{"formula": "bare Ta(110)", "case": "surface Ta atom (bonded to H and 10 Ta, and to Si of the adsorbate; level with the adsorbate-free surface's top heavy atom) beside reacted SiHCl3 (split into ClSi (on Ta), H (on Ta) and 2 × Cl (on Ta)), coverage 0.81 per nm²", "xc": "PBEsol ΔSCF on r2SCAN+rVV10 geometries", "remark": "its lab check passed, but had no case like this; other products may be lower", "E_B(Ta 4f7/2) (E_F = 0, calibrated to one experimental line) [eV]": 21.78, "Ta 4f7/2 BE shift from the substrate signal [eV]": 0.21}
{"formula": "β-Si3N4(0001) surface with 6.0 NH2 and 6.0 NH groups per nm²", "case": "Ta atom (in C12H29N3Ta; bonded to 3 N, and to N of the surface) of the adsorbed product of the step N-H* + Ta(NtBu)(NEt2)3 → N-Ta(NtBu)(NEt2)2* + HNEt2, coverage 0.67 per nm²", "xc": "HSE06 ΔSCF on r2SCAN+rVV10 geometries", "remark": "its lab check passed, but had no case like this; its calibration, in a metal, may not carry over; the product may have lower forms; less sure for a transition metal in a compound", "BE(Ta 4f7/2) relative to E_vac of the surface prior to adsorption (single-line experimental calibration) [eV]": 28.16}
{"formula": "TaN(100) (cubic, clean, distorted)", "case": "surface Ta atom (bonded to 5 N, and to I of the adsorbate; 0.6 Å below the adsorbate-free surface's top heavy atom; one of 2 alike) beside intact adsorbed SiH2I2, coverage 0.65 per nm²", "xc": "RPBE ΔSCF on r2SCAN+rVV10 geometries", "remark": "its lab check passed, but had no case like this; the thin slab distorts; the surface is metastable, as it has a lower form; the slab is probably too thin, so it may be 0.4 eV off; its calibration, in a metal, may not carry over; at best metastable, as a reacted form is lower", "E_B(Ta 4f7/2) (E_F = 0, calibrated to one experimental line) [eV]": 23.74}